Simulation summary

compound, symmetry, system, theory, remark, result, experimental value
Ta2Sn3S2Se8, P3m1, "neutral Se vacancy (site 3 of 8), 45-atom cell, from the pure elements", SCAN+rVV10, doubtful: it includes the strain energy of another functional's geometry, formation energy 2.1 eV, -
PtNi5Ga2, I4/mmm, -, DFT (r2SCAN), -, density of states within about 0.4 eV of the Fermi level 0.626 states/eV per atom; spin polarisation near the Fermi level -52.73 %; largest spin moment on one atom 0.471 μB, -
pseudobrookite MgTi₂O₅, -, -, HISS, -, theoretical widest gap near the Fermi level 5.285 eV; theoretical gap between filled and empty levels 5.285 eV, band gap = 3.6 eV (298 K)
intermetallic TiPt₅, Cmmm, -, PET-MAD-S 1.6 (machine-learned potential), -, shear modulus (Hill average) 86.95 GPa; Young's modulus (Hill average) 229.0 GPa; Poisson's ratio (Hill average) 0.317; longitudinal speed of sound in a polycrystal 4.170 km/s; transverse speed of sound in a polycrystal 2.159 km/s; elastic Debye temperature 290.6 K, -
ScCuOS, P4/nmm, "(100) face, slab thickness = 14.4 Å", hybrid DFT (HSE06), "doubtful: the cells may differ in a second way, such as a distortion that only some of them made, so their differences needn't come from the stated change", electron affinity 2.0 eV, -
cubic BaSnO₃, Pm3̄m, "copper atom occupying a tin lattice site, 1/7 substitution", DFT (r2SCAN), -, substitution energy 6.0 eV, -
ordered In₀.₅Al₀.₅S, C2/m, "chlorine atom occupying a sulfur lattice site (2-fold site), 1/16 substitution", PET-OMat-S (machine-learned potential), -, substitution energy -0.6 eV, -
ordered PbSe₀.₅Te₀.₅, Pmm2, -, DFT (r2SCAN), -, lattice constant a 4.490 Å; lattice constant b 6.363 Å; lattice constant c 4.587 Å, -
francium thallium fluoride Fr₄TlF₅, I4, "chlorine atom occupying a fluorine lattice site (5-fold site), 1/15 substitution", DFT (r2SCAN), -, theoretical widest gap near the Fermi level 4.860 eV; theoretical gap between filled and empty levels 4.860 eV, -
γ-Ni, -, "(111) face, slab thickness = 8.0 Å", MEAM (force field), -, surface energy 1.6 J/m2, "Ni (fcc, Fm-3m): mean surface energy = 1.8 J/m²"
Li2BiSbTe4, P2/m, "Sn substituting for Sb, 1 in 4", hybrid DFT (HSE06), -, theoretical widest gap near the Fermi level 1.104 eV; theoretical gap between filled and empty levels 0.000 eV, -
intermetallic Rh₂CuAl₃, P4/mmm, "(101) face, slab thickness = 11.2 Å", HISS, doubtful: it includes the strain energy of another functional's geometry, surface energy 2.5 J/m2, -
K2PbSn2Se4, C2/m, "(010) surface, 8.3 Å film", r²SCAN+rVV10, doubtful: it includes the strain energy of another functional's geometry, surface energy 0.3 J/m2, -
UPTe, I4/mmm, "neutral missing phosphorus atom, simulation box of 30 atoms", DFT-PBEsol, -, mean outward shift of the defect site's first shell of neighbours -0.031 Å; largest shift of a host atom 0.177 Å, -
Y₄As₃Te, P6₃/mmc, "chlorine atom occupying a tellurium lattice site, 1/6 substitution", PET-OMAD-S (machine-learned potential), -, substitution energy 0.2 eV, -
SrCoSeO₆, P312, "neutral native cobalt interstitial, 27-atom supercell, referenced to the pure elements", DFT-PBEsol, -, formation energy -2.2 eV, -